DFT results

crystal & system & functional & remark & result \\
\hline
amorphous In2O3 (a-In2O3) & In atom (neighbours O at 2.08, 2.09, 2.12, 2.28 and 2.38 Å; nearest metal In at 3.29 Å; 4.12 Å from the defect) at an O vacancy (charge +1; the missing O was bonded to 4 In; nearest metals In at 1.9 Å, In at 2.2 Å, In at 2.3 Å, In at 2.6 Å and In at 3.6 Å) & HSE06 on r2SCAN geometries & not checked against measurements; a learned potential made the glass; it may ionize in a larger cell; this method's Ga and In couplings were 30 to 70% too small in two measured radicals; the isotropic part lacks core polarization; this form is never the stable one in HSE06 & A_iso(¹¹⁵In) 189 MHz; ¹¹⁵In A-tensor principal value (smallest by absolute value) 188 MHz; A_mid(¹¹⁵In) (hyperfine principal value of intermediate magnitude) 189 MHz; ¹¹⁵In A-tensor principal value (largest by absolute value) 191 MHz \\
O vacancy near the interface of amorphous SiO2 on monolayer MoS2 & 2.7 Å into the amorphous SiO2 from interface 1, at a site bonded to 2 Si & TASK & one site in one model; one charge is only metastable; the same calculation in HSE06 missed its lab check & Fermi level at the +1/0 charge-state crossover, relative to the monolayer MoS2 VBM -0.47 eV \\
first intermediate in the aqueous cleavage of the Si-Si bond of SiH2-SiH2 in the ring SiH2(SiH2)5 (a cluster model of amorphous silicon) by OH⁻ & 3 further explicit waters, etchant at 1 mol/L, associative path; at this point: adduct & ωB97M-V/SMD//B3LYP-D4 & - & Si-Si Wiberg bond order (bond to the leaving group) 0.68; IAO-derived charge of the silicon center 0.58 e; q_IAO(leaving Si) -0.01 e; Wiberg bond index of the newly formed Si–O bond 0.42 \\
Ta in place of one Si atom 1.4 Å below the Si-terminated NiSi2(111) surface & - & RPBE on rescaled rev-vdW-DF2 geometries & the same calculation in rev-vdW-DF2 missed its lab check on pure metals & substitutional energy of Ta at the Si site (μ_Ta and μ_Si from the pure solids) 0.97 eV; ΔE_seg (this site minus the equivalent site at 4.6 Å depth) 0.22 eV \\
gas-phase reaction SiCl(CH3)3 + SiH(NH2)3 → SiH(CH3)3 + SiCl(NH2)3 & second reactant: a molecular model of a hydride on nitride; surface modeled: silicon nitride & ωB97X-D3(BJ) & - & change in entropy from reactants to products at 298 K and 1 bar 0.2 J/(mol K); zero-point vibrational energy contribution to the heat of reaction -0.2 kJ mol⁻¹ \\
amorphous 5:1:3 indium-gallium-zinc oxide & Ga atom (bonded to 4 O; 2.61 Å from the defect) at interstitial H (charge +1; as a hydroxyl; nearest metals In at 2.3 Å, In at 2.5 Å, In at 2.6 Å, Ga at 2.6 Å and In at 3.2 Å) & HSE06 on r2SCAN geometries & such values missed their lab check; a learned potential made the glass & ⁷¹Ga quadrupole coupling constant (C_Q) 14.8 MHz \\
fluorine-covered α-cristobalite SiO2(101) at 4.9 F atoms/nm² & etch step (*O)SiF3 + COF2(g) → *OCOF + SiF4(g) (COF2 breaking the last Si-O back bond; once the site has reacted with 2 HF), 1.63 nm² cell & r2SCAN+rVV10 & - & shift in the out-of-plane dipole per cell relative to the pre-step surface (positive toward vacuum, after reaction and loss of any volatile product) -0.24 e Å \\
gaseous Ta(vinyl)Cl4 & name: tetrachloro(vinyl)tantalum & ωB97M-V without VV10//ωB97X-D3(BJ) & not checked against measurements & mean electronic polarisability at zero frequency 19.0 Å³ \\